Computed values

An O atom (bonded to 2 In, 1 Ga and 1 Zn; 3.42 Å from the defect) at an O vacancy (charge 0; the missing O was bonded to 1 In and 2 Ga; nearest metals Ga at 1.5 Å, In at 1.9 Å, Ga at 2.7 Å, Zn at 3.2 Å and Zn at 3.3 Å) in amorphous InGaZnO4 of low density (4.75 g/cm³) was studied in r2SCAN (remark: such values missed their lab check; a learned potential made the glass), where its ¹⁷O C_Q equals 3.84 MHz and its quadrupolar asymmetry equals 0.80.